DFT results

Sb2AsTe (10-17) surface (space group R-3m); r2SCAN+rVV10 (remark: perhaps lowered by a distortion); surface energy 0.33 J/m2
PdCrW2O8 (space group Cmmm), (101) surface; r²SCAN (remark: perhaps lowered by a distortion); surface energy 0.41 J/m2
Zr2Si (110) surface (space group I4/mcm); PBEsol; surface energy 2.37 J/m2
Cu4MnTe4 (112) surface (space group I-42m); r2SCAN+rVV10; surface energy 0.40 J/m2
NbGaGe (110) surface (space group Fdd2); r2SCAN+rVV10; surface energy 1.92 J/m2
La2NpO6 (11-1) surface (space group C2/m); r²SCAN; surface energy 0.62 J/m2
RaSi4O9 (space group P321), (02-21) surface; r²SCAN (remark: perhaps lowered by a distortion); surface energy 1.31 J/m2
Rh2O3(II)-type In2O3 (211) surface; r²SCAN; surface energy 1.41 J/m2
YSb3S6 (space group P21/m), (101) surface; r2SCAN+rVV10 (remark: perhaps lowered by a distortion); surface energy 0.30 J/m2
Er2RhGa3 (20-1) surface (space group Cm); r2SCAN+rVV10; surface energy 1.28 J/m2
Sc5W2C7 (112) surface (space group C2/m); r2SCAN+rVV10; surface energy 1.64 J/m2
calcium ferrite-type CaAl2O4 (001) surface; r²SCAN; surface energy 1.73 J/m2
La5CuBi3 (space group P63/mcm), (10-10) surface; PBEsol; surface energy 0.79 J/m2
Sc2Ni2Si (001) surface (space group Immm), treated as non-magnetic; r²SCAN; surface energy 1.39 J/m2
YNi6Ge4 (10-11) surface (space group R-3m); r²SCAN; surface energy 1.20 J/m2
Cs3Hg4 (001) surface (space group C2/m); r2SCAN+rVV10 (remark: perhaps lowered by a distortion); surface energy 0.19 J/m2
Ir4Zn3Si (114) surface (space group I4/mmm); r²SCAN; surface energy 1.99 J/m2
ordered ZnSe0.2S0.8 (001) surface (space group I-4m2); r2SCAN+rVV10; surface energy 0.85 J/m2
ZrTiAg (001) surface (space group I4mm); r²SCAN; surface energy 1.36 J/m2
Sc3Cu2Ga (11-21) surface (space group P-3m1); r2SCAN+rVV10; surface energy 1.74 J/m2
Ir2VSn (112) surface (space group I4/mmm); r²SCAN; surface energy 1.58 J/m2
SrCuBi (10-13) surface (space group P63/mmc); r²SCAN; surface energy 0.73 J/m2
BiTeSe4 (10-2) surface (space group P2/m); r2SCAN+D3 (remark: perhaps lowered by a distortion); surface energy 0.24 J/m2
MgWRu2 (111) surface (space group Fm-3m); r²SCAN; surface energy 2.96 J/m2
ordered Ta0.75Nb0.25C (10-12) surface (space group P-6m2); r²SCAN; surface energy 2.59 J/m2
half-Heusler VCoSb (100) surface; r²SCAN; surface energy 1.44 J/m2
Mn2TeO6 (100) surface (space group P42/mnm); r2SCAN+U; surface energy 0.93 J/m2
ZrFeCo (100) surface (space group Imma); r²SCAN; surface energy 2.34 J/m2
Ta3Al (110) surface (space group Cmcm); r²SCAN; surface energy 2.39 J/m2
HoMgGe (11-20) surface (space group P-62m); r²SCAN; surface energy 1.04 J/m2
MgZnSn2As4 (space group I-4), (101) surface; r2SCAN+rVV10 (remark: may be polar); surface energy 0.92 J/m2
Ba16Zr12Ti3SiO48 (space group I4mm), (110) surface; r²SCAN; surface energy 1.09 J/m2